- α-Al$_2$O$_3$, defect pair of a gallium dopant on an aluminum site and a calcium dopant on an aluminum site, charge 0, spin 1/2, about C1 symmetry, nucleus: Ga with 5 O at 1.84 to 2.10 Å, part of the defect, 2.3 Å from the atom with the most spin: PBEsol on HSE06 geometries e²qQ/h for ⁶⁹Ga 22.0 MHz, Voronoi spin population of the atom -0.002 electrons
- F-43m CdTe host with copper incorporated at 6.25% of the cadmium lattice positions (9.0×10²⁰ cm⁻³), ordered doping with neutral centers, lattice parameters constrained to undoped r2SCAN+rVV10 values, excluding spin-orbit coupling: TASK on r2SCAN geometries (remark: not checked against measurements) dopant scattering strength for holes 0.19 eV from the band edge at scattering vector 0.68 Å⁻¹, as rms matrix element times cell volume 160 eV Å³
- Au (Fm-3m), free-standing 1.19 nm thick (111) film, 5 atomic layers, with 6.8 O atoms/nm² adsorbed in an ordered layer on the top face, 300 K, current along [1-21]: DFT-r2SCAN (remark: not checked against measurements; partly reconstructed from the ideal cut; the adsorbed layer is unstable against desorbing as molecules) Sharvin conductance per width G$_{Sh}$/W at a Fermi-level offset of -0.2 eV 9.97 G₀/nm, Sharvin conductance per width G$_{Sh}$/W at a Fermi-level offset of -0.1 eV 9.97 G₀/nm, Sharvin conductance per width G$_{Sh}$/W at a Fermi-level offset of +0.1 eV 9.39 G₀/nm, Sharvin conductance per width G$_{Sh}$/W at a Fermi-level offset of +0.2 eV 9.05 G₀/nm
- RuSi (Pm-3m), dissolved Mn, rich limits set by the pure elements or spontaneous vacancies, ignoring other compounds: RPBE on r2SCAN geometries (remark: the same calculation in r2SCAN missed its lab check; may not be converged with the cell's size; this route is in doubt) activation energy for Si-vacancy-mediated diffusion at equilibrium under Ru-rich conditions, referenced to the most stable site 3.15 eV, equilibrium E$_a$ for Si-vacancy-assisted diffusion from the ground-state site, Si-rich 4.56 eV
- Al$_3$GaP$_4$ (P$\bar{4}$3m), zinc in an interstitial position, ordered phase of the alloy: DD-RSH-CAM (remark: a lower state may be missing; the guest may have taken a host atom's site; this method missed its lab check) (2+/0) thermodynamic transition level above the valence band edge 1.57 eV, (2+/0) thermodynamic transition level below the conduction band edge 0.89 eV
- amorphous oxide of In and Zn in the atomic ratio 1:2, In atom (bonded to 6 O; 3.94 Å from the defect) at interstitial H (charge -1; as a hydroxyl; nearest metals Zn at 2.4 Å, Zn at 2.4 Å, In at 2.6 Å, In at 2.7 Å and Zn at 2.7 Å): DFT-r2SCAN (remark: not checked against measurements; a learned potential made the glass; it may ionize in a larger cell; metals trap two of the electrons, and in HSE06 such forms are almost never as stable as charge +1; includes a lasting rearrangement of the glass; without the cell's charged background, about 0.2 eV higher per unit of positive charge; with the core hole its sign may differ) initial-state In 1s core-level binding energy shift relative to the In average in the defect-free film 0.23 eV, initial-state In 1s core-level binding energy shift relative to the same atom in the defect-free structure -0.21 eV
- gaseous In(NCO), name: (isocyanato)indium: G0W0@ωB97X-D3(BJ)//ωB97X-D3(BJ) (remark: not checked against measurements) binding energy of occupied level 2, counted from the highest, with levels of like energy grouped 10.2 eV, binding energy of occupied level 3, counted from the highest, with levels of like energy grouped 10.8 eV, binding energy of occupied level 4, counted from the highest, with levels of like energy grouped 14.8 eV, binding energy of occupied level 5, counted from the highest, with levels of like energy grouped 15.6 eV, binding energy of occupied level 6, counted from the highest, with levels of like energy grouped 16.7 eV, binding energy of occupied level 7, counted from the highest, with levels of like energy grouped 25.1 eV
- cleavage of the Ga–P bond by HBr in water for the GaCl$_2$(H$_2$O)-PH$_2$ cluster model of GaP, 3 more waters included explicitly, 1 mol dm⁻³ etchant with its components already associated, metal first takes up the new ligand: ωB97M-V/SMD//B3LYP-D4 (remark: this method missed its lab check; includes the metal's uptake of water; the metal may hold too few waters) relative Gibbs free energy of INT1 vs. separated reactants (bond intact, no new non-water group on the metal, 25 °C) -5.2 kJ/mol
- monoclinic ZrO2 (P21/c), C on O's site next to Ti on Zr's site, charge +1, spin 1/2, on the O site with 3 Zr at a mean 2.09 Å, about C1 symmetry, nucleus: Zr with 6 O at 2.04 to 2.28 Å and 1 C at 2.39 Å, 2.39 Å from the atom with the most spin: DD-PBE0 on HSE06 geometries (remark: hardly checked against measurements for such a metal; this charge is never the stable one; the isotropic part lacks core polarization) b(⁹¹Zr) (axial hf coupling, A∥ = a + 2b) -2.62 MHz
- Ni on the Pt site with a neighbouring Se vacancy in a free-standing 1T-PtSe$_2$ monolayer: DFT-HSE06 (remark: depends on the cell's size; not checked against measurements) pair binding energy for neutral pair from neutral constituents (energy cost of separating the pair) 0.61 eV
- H loss from adsorbed CH$_3$CH(CH$_3$)OH to give CH$_3$CH(CH$_3$)O* and H* on Rh(111) after preadsorption of 1.9 C5H5 per nm², slab cell with a surface area of 1.57 nm²: harmonic transition-state theory on optB88-vdW//rev-vdW-DF2 (remark: the same calculation in rev-vdW-DF2 missed its lab check on clean surfaces' barriers; may be too fast, as any rise to the separated fragments isn't counted) log10 of the forward rate coefficient in s⁻¹ at 200 °C 8.2, log10 of the forward rate coefficient in s⁻¹ at 300 °C 8.9, log10 of the forward rate coefficient in s⁻¹ at 400 °C 9.5
- ZrSiO$_4$ (I4$_1$/amd), chlorine in an interstitial position: DD-RSH-CAM (remark: a lower state may be missing; this method missed its lab check on levels) emission FWHM at 300 K for electron capture in charge state 0 0.89 eV
- α-cristobalite SiO2(101) with 4.9 single silanols per nm², reaction O-Sb(NMe2)2* + H2S → O-Sb(NMe2)(SH)* + HNMe2 (co-reactant's ligand exchange; following O-H* + Sb(NMe2)3 → O-Sb(NMe2)2* + HNMe2; the grafted Sb is bonded to one O of the surface), 1.63 nm² cell: ωB97M-V//r2SCAN+rVV10 with a CCSD(T) cluster correction (remark: r2SCAN+rVV10 missed its lab check on barriers) activation energy from the adsorbed state 0.41 eV, ΔE$_{TS}$ with reactants at infinite separation as reference 0.03 eV, reverse reaction barrier relative to the adsorbed product state 0.78 eV, overall activation energy, largest rise from any state to a later one, with desorption included 0.41 eV
- cyclo[CCCH$_2$CH$_2$CHCHCH$_2$CH$_2$]* → cyclo[CCCH$_2$CH$_2$CCHCH$_2$CH$_2$]* + H* on Ir(100): harmonic transition-state theory on r2SCAN+rVV10//rev-vdW-DF2 (remark: the same calculation in rev-vdW-DF2 missed its lab check on barriers) log10 of the forward rate coefficient in s⁻¹ at 200 °C 12.3, log10 of the forward rate coefficient in s⁻¹ at 300 °C 12.4, log10 of the forward rate coefficient in s⁻¹ at 400 °C 12.5, log10 of the backward rate constant in site⁻¹ s⁻¹ at 300 °C and unit coverages 6.0
- Cl atom loss from gaseous SeCl(NiPr$_2$) to form Se(NiPr$_2$): ωB97M-V//ωB97X-D3(BJ) (remark: not checked against measurements) bond dissociation energy at 0 K 2.51 eV
- the aqueous cleavage of the Sn-O bond of Sn(OH)2F-OSn(OH)3 (a cluster model of SnO2) by H2O2 (keeping its O-O bond), 3 further explicit waters, etchant at 1 mol/L, a path on which the metal first binds the new group: ωB97M-V/SMD//B3LYP-D4 (remark: this method missed its lab check; the metal has fewer neighbors than in many solids, so may react far more easily than its film; the metal may hold too few waters; ωB97M-V's barriers on metals are below measured ones; forms with a further bridge, which can be much lower, were left out) activation free energy at 25 °C (largest rise from the reactants or any earlier minimum) 50.4 kJ/mol, log10 of the per-bond transition state theory rate in s⁻¹ at 25 °C in 1 M etchant 4.0
- HfO2 (Pca21), Si on Hf's site next to Y on Hf's site, charge 0, spin 1/2, about C1 symmetry, nucleus: Hf with 7 O at 2.03 to 2.37 Å, 2.05 Å from the atom with the most spin: DD-PBE0 on HSE06 geometries (remark: a lower, rearranged state exists; the electron may be partly the host's own; the isotropic part lacks core polarization) ¹⁷⁷Hf Fermi contact hyperfine interaction -14.8 MHz, ¹⁷⁷Hf dipolar HFC A$_{dip}$ (A∥ = A$_{iso}$ + 2A_dip) -0.50 MHz
- bixbyite In$_2$O$_3$ (Ia$\bar{3}$), defect pair of hydrogen in an interstitial position and a nitrogen dopant on an oxygen site, total magnetic moment 1 μB for q = +3 and 0 μB for q = +2, metastable configuration at q = +3: DFT-HSE06 (remark: it has rearranged away from the named sites; one charge is never the lowest (negative U); the pair isn't bound at some charges) total mass-weighted distortion ΔQ (+3/+2) 4.33 amu^½ Å, max. atomic displacement, +3/+2 0.71 Å
- amorphous InGaZnO_x (In/Ga/Zn molar ratio 1/4/1), Zn atom (bonded to 4 O; 2.91 Å from the defect) at an O vacancy with one H 2.0 Å away (charge -1; as H on metal; the missing O was bonded to 1 In and 2 Ga; the metals nearest to the vacant site are Ga at 1.5 Å, In at 1.6 Å, Ga at 2.3 Å, Ga at 3.3 Å and Zn at 3.6 Å): DFT-r2SCAN (remark: not checked against measurements; a learned potential made the glass; metals trap two of the electrons, and in HSE06 such forms are almost never as stable as charge +1; without the cell's charged background, about 0.2 eV higher per unit of positive charge; with the core hole its sign may differ) initial-state Zn 1s core-level binding energy shift relative to the Zn average in the defect-free film -0.18 eV, initial-state Zn 1s core-level binding energy shift relative to the same atom in the defect-free structure 0.06 eV
- hydroxylated anatase TiO$_2$(001) at a terminal OH coverage of 4.7 nm⁻², surface Ti atom (bonded to 5 O, and to F of the adsorbate; 1.6 Å below the adsorbate-free surface's top heavy atom) beside reacted HF (split into F (on Ti) and H (on O)), θ = 0.78 nm⁻²: HSE06 ΔSCF on r2SCAN+rVV10 geometries (remark: its lab check passed, but had no case like this; the real surface's full reconstruction is left out; other products may be lower; less sure for a transition metal in a compound) Ti 2p3/2 CLS relative to the substrate component 0.26 eV
- amorphous In-Ga-Zn oxide (In:Ga:Zn = 2:1:3), Zn atom (bonded to 4 O; to 5 O without the defect; 2.52 Å from the defect) at an O vacancy (charge 0; the missing O was bonded to 2 In, 1 Ga and 1 Zn; nearest metals In at 2.3 Å, In at 2.4 Å, Zn at 2.5 Å, Ga at 3.0 Å and Zn at 3.2 Å): LAK on r2SCAN geometries (remark: such values missed their lab check; a learned potential made the glass) C_Q(⁶⁷Zn) -28.8 MHz
- MoP (P$\bar{6}$m2), vacancy-mediated migration of tantalum, Mo-substitutional, in a pair with V_Mo, rich limits at Δμ$_i$ = 0 or zero vacancy formation energy, whichever is reached first, without other compounds: RPBE on r2SCAN geometries (remark: the same calculation in r2SCAN missed its lab check; a structure wasn't relaxed in its final electronic state; diffusion in real samples may be far faster) activation energy of diffusion with equilibrium vacancies, Mo-rich 5.94 eV, activation energy of diffusion with equilibrium vacancies, P-rich 4.69 eV
- c-BN, iron dopant on a boron site, spin-polarized, total moment 5 μB at charge state 0 and 4 μB at charge state -1: DD-r2SCAN (remark: such values missed their lab check) lattice relaxation energy in charge state 0, starting from the relaxed structure of charge state -1 0.41 eV, S (q = 0, from the q = -1 geometry) 3.0, effective phonon energy at charge 0, 0/-1 configuration coordinate 126 meV, lattice relaxation energy in charge state -1, starting from the relaxed structure of charge state 0 0.42 eV, S (q = -1, from the q = 0 geometry) 3.0, effective phonon energy at charge -1, 0/-1 configuration coordinate 128 meV
- (111) surface of TiN with a full NH overlayer where the next nitrogen layer would lie, C atom (in C4H12NSi; bonded to 2 H, N and C; one of 2 alike) of the adsorbed product of the step N-H* + SiH2(NEt2)2 → N-SiH2(NEt2)* + HNEt2, θ = 1.08 nm⁻²: RPBE ΔSCF on r2SCAN+rVV10 geometries (remark: its lab check passed, but had no case like this; an idealized termination; the product may have lower forms; the hole is probably overscreened in this small cell) BE(C 1s) relative to the Fermi edge with single-line experimental calibration 286.98 eV